First-principles data

crystal  symmetry  functional  result
CsTi2Cl7  P21/m  r2SCAN+U+rVV10  rms vibrational amplitude of Cl in the a direction at 298 K 0.152 angstrom; u_rms(Cl) along b at 298 K 0.141 angstrom; rms thermal displacement of Cl atoms parallel to c at 298 K 0.155 angstrom
ZnWN2  P63/mmc  DFT (r2SCAN)  rms thermal displacement of Zn atoms parallel to c at 298 K 0.070 angstrom; root-mean-square displacement of zinc perpendicular to the c axis at 298 K 0.083 angstrom; rms thermal displacement of W atoms parallel to c at 298 K 0.045 angstrom; root-mean-square displacement of tungsten perpendicular to the c axis at 298 K 0.040 angstrom; rms thermal displacement of N atoms parallel to c at 298 K 0.059 angstrom; root-mean-square displacement of nitrogen perpendicular to the c axis at 298 K 0.061 angstrom
BaMgSnSb2  Cmc21  r2SCAN+rVV10  rms vibrational amplitude of Sn in the a direction at 298 K 0.124 angstrom; u_rms(Sn) along b at 298 K 0.123 angstrom; rms thermal displacement of Sn atoms parallel to c at 298 K 0.119 angstrom; rms vibrational amplitude of Sb in the a direction at 298 K 0.108 angstrom; u_rms(Sb) along b at 298 K 0.106 angstrom; rms thermal displacement of Sb atoms parallel to c at 298 K 0.129 angstrom
TiIrSi  Pnma  DFT (r2SCAN)  rms vibrational amplitude of Ti in the a direction at 298 K 0.067 angstrom; u_rms(Ti) along b at 298 K 0.085 angstrom; rms thermal displacement of Ti atoms parallel to c at 298 K 0.067 angstrom; rms vibrational amplitude of Ir in the a direction at 298 K 0.060 angstrom; u_rms(Ir) along b at 298 K 0.056 angstrom; rms thermal displacement of Ir atoms parallel to c at 298 K 0.059 angstrom